(101) surface of α-cristobalite SiO₂ with 4.9 Q³ silanols/nm², band of the O-H stretch of hydrogen-bonded OH bonded to Si (one mode per cell) at the reacting site before the step O-HfCl3* + H2Se → O-HfCl2(SeH)* + HCl (earlier: HfCl4 binds at O-H and loses Cl as HCl), 1.6 nm² supercell | rev-vdW-DF2 | mean length of the stretching bonds: 0.981 Å